Calculated properties

r²SCAN gives substitutional yttrium on the lanthanum site (Y_{La}) (site 1 of 3) in monoclinic La3BiO3 in C2/m, no. 12 (substituted fraction x = 1/18) a lattice constant a of 13.91 Å, a lattice constant b of 4.159 Å, a lattice constant c of 12.38 Å, a mean distance from the doped site to its 4 nearest neighbours of 2.300 Å and a change in volume per atom of -0.739 %.